DFT results

[PET-OMAD-S (machine-learned potential)] RuSiV (F-43m): energy of formation = -0.26 eV per atom
[DFT (PBE)] MoP3TaW (P3m1): energy of formation = -0.66 eV per atom
[PET-MAD-S 1.6 (machine-learned potential)] N2NbRu (P-3m1): energy of formation = -0.19 eV per atom
[PET-OMat-S (machine-learned potential)] Al5CuMoW (P4/mmm): energy of formation = -0.18 eV per atom
[DFT (r2SCAN)] N4NbTi3 (Pm-3m): energy of formation = -1.74 eV per atom
[DFT (PBEsol)] LaRhGa3 (I4mm): energy of formation = -0.71 eV per atom
[DFT-LDA] CuIrTa2 (I4/mmm): energy of formation = -0.21 eV per atom
[DFT (PBEsol)] CMoOTa (P3m1): energy of formation = -0.85 eV per atom
[DFT (PBEsol)] rock-salt CZr: energy of formation = -0.94 eV per atom [experimental value: formation enthalpy -197 kJ/mol (fcc metal sublattice, 298 K)]
[DFT (PBEsol)] MoSiW (F-43m): energy of formation = 0.54 eV per atom
[DFT (PBE)] CN2Ti2V (I4mm) (remark: doubtful: it includes the strain energy of another functional's geometry): energy of formation = -1.22 eV per atom
[PW91] GeMgO2 (R-3m) (remark: doubtful: it includes the strain energy of another functional's geometry): energy of formation = -1.64 eV per atom